Computed values

Task: estimate the HSE06 result for Na4Mn2O5 [Fddd].
Answer: high-frequency dielectric constant ε∞ 3.53, index of refraction 1.88, birefringence magnitude 0.317, optical reflectivity at photon energies below Eg 0.093 and electronic polarizability αe 14.3 Å³ per formula unit

Task: estimate the HSE06 result for MoNdBO6 [P2_1/c, #14].
Answer: high-frequency dielectric constant ε∞ 3.68, index of refraction 1.92, birefringence magnitude 0.042, optical reflectivity at photon energies below Eg 0.099 and electronic polarizability αe 12.7 Å³ per formula unit

Q: What does HSE06 give for GaInBr4 [P2/c, #13]?
A: The high-frequency dielectric constant ε∞ is 3.68, the index of refraction is 1.92, the birefringence magnitude is 0.024, the optical reflectivity at photon energies below Eg is 0.099 and the electronic polarizability αe is 22.4 Å³ per formula unit.

Task: estimate the HSE06 result for Ta2Ca3Na2O9 [R32, #155].
Answer: high-frequency dielectric constant ε∞ 3.18, index of refraction 1.78, birefringence magnitude 0.057, optical reflectivity at photon energies below Eg 0.079 and electronic polarizability αe 22.5 Å³ per formula unit

Q: What does HSE06 give for V2HfBaO8 [P-3m1, #164]?
A: The high-frequency dielectric constant ε∞ is 3.42, the index of refraction is 1.85, the birefringence magnitude is 0.055, the optical reflectivity at photon energies below Eg is 0.089 and the electronic polarizability αe is 21.2 Å³ per formula unit.

Q: What does HSE06 give for SrYScTe4 [P2/m]?
A: The high-frequency dielectric constant ε∞ is 7.29, the index of refraction is 2.70, the birefringence magnitude is 0.422, the optical reflectivity at photon energies below Eg is 0.211 and the electronic polarizability αe is 38.7 Å³ per formula unit.

Task: estimate the HSE06 result for CuYBaSe3 [Cmcm, #63].
Answer: high-frequency dielectric constant ε∞ 6.37, index of refraction 2.52, birefringence magnitude 0.135, optical reflectivity at photon energies below Eg 0.187 and electronic polarizability αe 23.4 Å³ per formula unit

Task: estimate the HSE06 result for calcium hexafluorotitanate [Fm-3m, #225].
Answer: high-frequency dielectric constant ε∞ 1.97, index of refraction 1.40, birefringence magnitude 0.000, optical reflectivity at photon energies below Eg 0.028 and electronic polarizability αe 8.15 Å³ per formula unit